Calculated properties

When the nearest metal to an H on metal at an O vacancy holding one H (charge -1; with two electrons trapped on metals) in amorphous InGaZnO_x (In/Ga/Zn molar ratio 2/1/2) is calculated with HSE06 on r2SCAN geometries (remark: such values missed their lab check; a learned potential made the glass; some sites may ionize in a larger cell; most sites are probably less stable than at charge +1), the arithmetic mean of the unsigned ⁶⁷Zn quadrupole couplings C_Q (eQV_zz/h) at 7 such zinc sites is 24.8 MHz, the smallest absolute ⁶⁷Zn NQCC (C_Q) of 7 sites with Zn in that position is 7.6 MHz, the largest absolute ⁶⁷Zn quadrupole coupling constant C_Q among 7 sites occupied by Zn is 33.3 MHz and the site-to-site variation in the absolute ⁶⁷Zn quadrupole coupling constant C_Q (1σ, 7 zinc sites) is 9.8 MHz. When the metal atom (of those within 4 Å) whose 1s level changes most at an O vacancy (charge +2) in amorphous Ga-Zn oxide (Ga:Zn = 1:1) is calculated with HSE06 on r2SCAN geometries (remark: such values missed their lab check; a learned potential made the glass; most sites include a lasting rearrangement of the glass), the arithmetic mean of the unsigned ⁶⁷Zn quadrupole couplings C_Q (eQV_zz/h) at 27 such zinc sites is 33.3 MHz, the smallest absolute ⁶⁷Zn NQCC (C_Q) of 27 sites with Zn in that position is 9.7 MHz, the largest absolute ⁶⁷Zn quadrupole coupling constant C_Q among 27 sites occupied by Zn is 56.4 MHz, the site-to-site variation in the absolute ⁶⁷Zn quadrupole coupling constant C_Q (1σ, 27 zinc sites) is 14.3 MHz, the mean magnitude of the nuclear quadrupole coupling constant C_Q of ⁶⁷Zn over the 7 sites bonded to 3 O is 52.7 MHz and the mean magnitude of the nuclear quadrupole coupling constant C_Q of ⁶⁷Zn over the 20 sites bonded to 4 O is 26.6 MHz.